According to ωB97M-V/SMD//B3LYP-D4, the Si(OH)F2-NHSiH3 + HF reaction in water (Si–N bond breaking, silicon nitride cluster model) (associative pathway, 3 additional explicit waters, etchant concentration 1 mol/L) (remark: this method missed its lab check; no saddle was found, so a constrained structure stands in for it) has a TS3 free energy vs. free reactants (Si-N bond rupture, 25 °C) of -5.4 kJ mol⁻¹.
According to optB88-vdW//r²SCAN+rVV10, the reaction HfCp(NMe2)3 → Hf(C5H5)(NMe2)2* + NMe2* (HfCp(NMe2)3 = (cyclopentadienyl)tris(dimethylamido)hafnium) at a full inhibitor layer of ethanethiol (bound by EtSH → C2H5S* + ½ H2; 6.3 per nm²), less one molecule per cell, on bare Ru(0001) surface (lateral cell area: 1.57 nm²) (remark: not checked against measurements; from a constrained structure, not a true saddle) has an energy of the transition state with respect to the separated reactants of 3.80 eV, an E_a from the adsorbed state of 4.65 eV and an E_TS(inhibited) − E_TS(uninhibited), each at its best site of 5.51 eV.
According to ωB97M-V//PBE0-D3(BJ), the gas-phase reaction Se(NHMe)2 → SeH(NHMe) + HN=CH2 (remark: not checked against measurements) has an enthalpy of reaction at 298 K of 67.9 kJ mol⁻¹, a ΔG_r at 298 K and 1 bar of 17 kJ mol⁻¹, a ΔG_r at 500 K and 1 bar of -18 kJ mol⁻¹ and a ΔG_r at 700 K and 1 bar of -52 kJ mol⁻¹.
At the r²SCAN ΔSCF level, an O atom (neighbours Ga at 1.95 Å (which has 5 O), In at 2.12 Å (6 O), In at 2.18 Å (6 O), In at 2.18 Å (6 O)) in amorphous phase of In-Ga-Zn-O with 3:1:1 cation stoichiometry (quenched, defect-free, sample ID 3) (remark: not checked against measurements; a learned potential made the glass) shows an O 1s core-level binding energy shift relative to the O average in the defect-free film of -0.05 eV.